Within r2SCAN meta-GGA, the PdNi2 (10-11) surface in P-3m1, #164 (8.8 Å thick film) is found to have a mean NN distance of 2.446 Å, a film thickness t from the outermost nuclear positions of 8.098 Å and a shortest nearest-neighbor distance of 2.368 Å. Within DFT (PBEsol), the face-centered cubic Au (10-10) surface (11.1 Å thick film) is found to have a mean NN distance of 2.806 Å, a film thickness t from the outermost nuclear positions of 9.576 Å and a shortest nearest-neighbor distance of 2.781 Å.